Simulation summary

When Pt2Co5Cu in Cmmm is calculated with MACE-MPA-0 (machine-learned potential), the bulk modulus B_0 is 204 GPa.

When Y2Cu2Ga in C2/c is calculated with DFT-PBEsol, the bulk modulus B_0 is 86 GPa.

We ran EAM (force field) on CuFe2Ti2Zr in I4mm and found that its bulk modulus B_0 is 139 GPa.

We ran PET-MAD-S 1.6 (machine-learned potential) on InTl2Hg3Y3Mg3 in Imm2 and found that its bulk modulus B_0 is 57 GPa.

We ran MACE-MPA-0 (machine-learned potential) on ZrLaSbO6 in P312 and found that its bulk modulus B_0 is 120 GPa.

When Ni3Pt2Co2 in I4/mmm is calculated with DFT-PBEsol, the bulk modulus B_0 is 244 GPa.

When Pd4Ru4Sb3As in P-43m is calculated with DFT-PBEsol, the bulk modulus B_0 is 173 GPa.

When ZrCaSiGeO7 in P1 is calculated with DFT-PBEsol, the bulk modulus B_0 is 137 GPa.